First-principles data

β-PbF2(111), reaction Pb* + F* + Hacac(g) → Pb(acac)* + HF(g) at a top Pb atom (originally bonded to 7 F), 1.35 nm² cell by r2SCAN+rVV10 (remark: not checked against measurements) -> reaction energy of the ligand's uptake -0.12 eV
amorphous InGaZnO4 (cooled at 270 K/ps), Zn atom (with a share of the trapped electrons; neighbours O at 1.90, 1.97 and 2.48 Å; nearest metal Zn at 2.68 Å; 1.4 Å from the defect) at an O vacancy (charge 0; the missing O was bonded to 1 In and 2 Zn; nearest metals Zn at 1.4 Å, In at 1.7 Å, Zn at 1.8 Å, In at 3.2 Å and Zn at 3.5 Å) by LAK on r2SCAN geometries (remark: such values missed their lab check; a learned potential made the glass; the structure isn't a minimum in HSE06) -> quadrupole coupling C_Q of ⁶⁷Zn 42.5 MHz, field-gradient asymmetry η 0.31
clean Mo(110), reaction MoCl5 → MoCl4* + Cl* at a full inhibitor layer of trimethoxy(propyl)silane (bound by Si(nPr)(OMe)3 → SiC5H13O2* + CH2O* + ½ H2; 2.0 per nm²), less one molecule per cell,, in-plane cell area 1.54 nm² by rev-vdW-DF2//r2SCAN+rVV10 (remark: not checked against measurements; its electronic state is in doubt) -> transition-state energy (relative to the separated reactants) -6.37 eV, activation barrier (from the adsorbed state) 0.38 eV, reaction energy (from the separated reactants to the adsorbed products) -6.60 eV
NH₂* on Al-terminated γ-TiAl(110), slab cell with a surface area of 1.37 nm² by RPBE//rev-vdW-DF2 (remark: not checked against measurements) -> mean formation energy per adsorbate (0.7 per nm², against NH3(g) and H2(g)) -0.60 eV, mean formation energy per adsorbate (2.9 per nm², against NH3(g) and H2(g)) -0.44 eV, mean formation energy per adsorbate (4.4 per nm², against NH3(g) and H2(g)) -0.38 eV, mean formation energy per adsorbate (10.2 per nm², against NH3(g) and H2(g)) -0.20 eV
product complex of the gas-phase oxygen transfer CoCp(CO) + N2O → CoOCp(CO) + N2, multiplicity = 3 by ωB97M-V//ωB97X-D3(BJ) (remark: not checked against measurements) -> enthalpy at 298 K relative to the separated reactants -128.3 kJ/mol
isolated P⁰–Cr⁰ atom pair, lowest state found, E(AB) − E(A) − E(B) by scalar-relativistic Hartree-Fock (remark: not checked against measurements) -> interaction energy (0.5 Å apart) 769.6 eV, interaction energy (0.6 Å apart) 457.3 eV, interaction energy (0.7 Å apart) 288.1 eV, interaction energy (0.8 Å apart) 178.0 eV, interaction energy (0.9 Å apart) 108.9 eV, interaction energy (1 Å apart) 68.45 eV
gaseous ScH(OMe)2, name: hydridodimethoxoscandium by ωB97M-V//ωB97X-D3(BJ) -> Sc 3d share of the extra electron's orbital in the relaxed anion 34 %, Sc 4s share of the extra electron's orbital in the relaxed anion 32 %, share of the extra electron's orbital in the relaxed anion that lies outside the free atoms' occupied shells 30 %, root-mean-square radius of the extra electron's orbital in the relaxed anion 2.4 Å
HfO2 [P42/nmc], Mg on Hf's site by HSE06 (remark: the host's gap may be too narrow) -> transition level above valence band (+2/0) 0.99 eV, transition level below conduction band (+2/0) 5.32 eV, transition level above valence band (0/-2) 1.58 eV, transition level below conduction band (0/-2) 4.73 eV
the gas-phase dissociation VCl3(SMe) → VCl3 + SMe by PBE0-D3(BJ)//ωB97X-D3(BJ) (remark: not checked against measurements) -> bond dissociation energy at 0 K 2.23 eV
SiC [P63mc], single Shockley stacking fault (3,1) on (0001), 4H polytype, Zhdanov numbers counted towards the Si face, with 2×10²⁰ free holes per cm³ by PBEsol on r2SCAN geometries (remark: not checked against measurements) -> fault energy 17.2 mJ/m²
Hf₀.₅Zr₀.₅O₂ + 6.25 at.% Sc (cation basis), orthorhombic Pbca, antipolar, with 1.56% of O sites empty to balance the dopant charge, fully relaxed, single Hf₁₅Zr₁₅Sc₂O₆₃ SQS by HSE06 on r2SCAN+rVV10 geometries (remark: not checked against measurements) -> energy relative to the polar Pca21 phase -7.7 meV per formula unit
Ge [Fd-3m], in shear on (001) along [110], other stresses relaxed by r²SCAN -> true shear stress (at 1.4% shear strain) 0.93 GPa, true shear stress (at 3.5% shear strain) 2.31 GPa, true shear stress (at 7% shear strain) 4.48 GPa, true shear stress (at 10.5% shear strain) 6.40 GPa, true shear stress (at 14% shear strain) 8.09 GPa, true shear stress (at 17.5% shear strain) 9.55 GPa